Calculated properties

compound, symmetry, functional, result
IrZnAsO6, P-31c, DFT (r2SCAN), mean Zn Bader volume 9.1 Å^3; mean Ir Bader volume 11.4 Å^3; mean As Bader volume 6.0 Å^3; mean O Bader volume 11.3 Å^3
TiTa2Nb5, I4/mmm, DFT (r2SCAN), Ti 3d partial density of states at the Fermi level per eV per Ti atom 1.74; Ta 5d partial density of states at the Fermi level per eV per Ta atom 1.20; Nb 4d partial density of states at the Fermi level per eV per Nb atom 1.27
ReFrF6, R-3m, DFT (r2SCAN), calculated E_g 0.41 eV
CrIn3F6, Fm-3m, r²SCAN+U, E_form -2.25 eV/atom
perovskite-type rubidium niobate, Amm2, r²SCAN shifted to the HSE06 gap, threshold energy for direct absorption of 1 per micrometer 4.68 eV; calculated optical absorption onset relative to E_g 0.92 eV; threshold energy for direct absorption of 10 per micrometer 4.85 eV; optical absorption coefficient for vertical transitions at a wavelength of 589 nm 0.00 per μm; photovoltaic efficiency limit of a 0.5 μm film from direct optical transitions 0.0 %
ordered LaGa1.5Al2.5, Ibam, DFT (r2SCAN), "CIELAB lightness L* 82; CIELAB a* 2; CIELAB b* (+ yellow, − blue) 0.00; C*_ab 2"
cubic iron diselenide, -, r²SCAN shifted to the HSE06 gap, n(0) 3.67; high-frequency relative permittivity 13.4; n at 589 nm 4.25; threshold energy for direct absorption of 1 per micrometer 1.67 eV; calculated optical absorption onset relative to E_g 0.08 eV; threshold energy for direct absorption of 10 per micrometer 2.62 eV
Ga3AuPt4La2, P-4m2, DFT (r2SCAN), E_form -0.99 eV/atom